First-principles data

Mg4YLaCa2Si4 [C2/m, monoclinic] by r²SCAN -> average distance from the Mg site to its 3 nearest neighbors 2.662 Å